Computed values

r2SCAN+SOC gives Ta substituting for Y (next to 3 As, 2 Bi and 1 Se) in Y4BiAs2Se (space group P2/m) (1 in 16) (remark: doubtful: it includes the strain energy of another functional's geometry) a substitution energy of 4.0 eV.
r²SCAN predicts that a Sb-on-Ge substitution in monoclinic Ga<sub>2</sub>Sr<sub>3</sub>GeSi (space group C2) (1 in 5) has a DOS near E<sub>F</sub> (about ±0.4 eV) of 0.296 states/eV per atom.
GGA-PBEsol gives a slab model of the (10-10) surface of LaLi<sub>3</sub>As<sub>2</sub> (about 11 Å thick, with Na for the outermost Li) an EA of 2.9 eV.
r²SCAN gives a Ge-on-Pd substitution in tetragonal Pd<sub>2</sub>Ti (space group I4/mmm) (1 in 18) a unit cell dimension a of 3.275 Å, a cell parameter along the c axis of 8.514 Å, a mean distance between the dopant and its 14 nearest neighbours of 2.891 Å and a volume change per atom of -0.060 %.
SG4 predicts that the (100) surface plane of monoclinic Nb<sub>2</sub>Ta<sub>2</sub>Ti (space group C2/m) (6.7 Å film) has a DOS near E<sub>F</sub> (about ±0.2 eV) of 1.371 states/eV per atom.
HSE gives the (110) surface of Mg2Si3O8 (space group C2/m) (4.7 Å film) an E<sub>surf</sub> of 1.0 J m-2.
HISS predicts that the (010) surface of KAsF6 (space group C2/m) (3.8 Å film) has a computed E<sub>gap</sub> of 9.8 eV.
GGA-PBEsol predicts that a neutral Hg-on-As antisite defect in tetragonal SnHg<sub>2</sub>GeAs<sub>4</sub> (space group I-4) (32-atom cell) has a computed E<sub>gap</sub> (HOMO-LUMO) of 0.000 eV.
HSE predicts that a neutral Cu-on-Si antisite defect in tetragonal GaCuSrSi<sub>2</sub> (space group I-4m2) (25-atom cell) has a DOS near E<sub>F</sub> (about ±0.4 eV) of 0.183 states/eV per atom.
r²SCAN gives a neutral Sn vacancy (10-fold site) in rhombohedral Sn<sub>4</sub>BaSb<sub>2</sub> (space group R-3m) (28-atom cell) (remark: doubtful) a DOS near E<sub>F</sub> (about ±0.4 eV) of 0.399 states/eV per atom.
HSE06+D3(BJ) gives Sb substituting for Hf (site 2 of 3) in Hf3ZrS7Se (space group P3m1) (1 in 12) (remark: doubtful: it includes the strain energy of another functional's geometry) a substitution energy of 4.9 eV.
HSE predicts that Cs2PoAt6 (space group Fm-3m) has a computed min. direct gap of 1.936 eV.
PET-OMat-S (machine-learned potential) gives monoclinic Pt<sub>3</sub>NiSi<sub>4</sub> (space group Pm) a ΔE<sub>f</sub> of -0.6 eV/atom.
r2SCAN+D4 gives Ba substituting for K (site 1 of 2) in RbK2BiI6 (space group R3) (1 in 8) a computed largest gap near E<sub>F</sub> of 2.974 eV and a computed E<sub>gap</sub> (HOMO-LUMO) of 0.000 eV.
rev-vdW-DF2 predicts that the (110) surface of KNa2Sb (space group Fm-3m) (13.6 Å film) has a computed min. direct gap of 0.360 eV. Experimentally, KNa2Sb (cubic, Fm-3m) has a band gap of 1.0 eV (p-type photocathode).
r²SCAN predicts that the (010) surface plane of monoclinic scandium(III) selenide (space group P2<sub>1</sub>/m) (9.5 Å film) has a computed E<sub>gap</sub> of 1.6 eV. When bulk Sc2Se3 (Fddd) is measured, the band gap is 2.13 eV.
AM05 gives Hf2Ti2SSe7 (space group P3m1) (remark: doubtful: it includes the strain energy of another functional's geometry) a ΔE<sub>f</sub> of -1.2 eV/atom.
optB88-vdW gives orthorhombic InPd<sub>3</sub>Nb<sub>12</sub> (space group Pmmm) a DOS near E<sub>F</sub> (about ±0.4 eV) of 1.100 states/eV per atom.
LDA gives the (101) surface plane of B11 AgTi (space group P4/nmm) (13.5 Å film) (remark: doubtful) a DOS near E<sub>F</sub> (about ±0.2 eV) of 0.830 states/eV per atom.
r²SCAN gives a neutral interstitial Li atom in trigonal NbSi<sub>4</sub>C<sub>5</sub> (space group P3m1) (70-atom cell, from the pure elements) a ΔE<sub>f</sub> of 0.7 eV.
HSE predicts that an In-on-Pd substitution (next to 6 Pd, 1 Pt and 5 Sb) in monoclinic Pd<sub>3</sub>PtSb (space group C2/m) (1 in 18) has a substitution energy of 0.6 eV.
HSE predicts that a neutral Te-on-Pb antisite (site 2 of 4) in Pb2SnS2Te (space group P3m1) (36-atom cell, from the pure elements) (remark: doubtful: the cell's symmetry or starting geometry may have kept it from a lower structure) has a ΔE<sub>f</sub> of 1.6 eV.
HSE predicts that the (100) surface plane of monoclinic Nb<sub>2</sub>Te<sub>3</sub> (space group C2/m) (6.2 Å film) has a DOS near E<sub>F</sub> (about ±0.2 eV) of 0.311 states/eV per atom.
PBEsol+DMFT predicts that the (001) surface plane of tetragonal Fe<sub>4</sub>ScP<sub>2</sub> (space group P4<sub>2</sub>/mnm) (7.0 Å film) has a largest persistent d-electron local moment in the paramagnet of 1.815 μB and a maximum short-time (τ = 0) d-shell moment of 2.329 μB.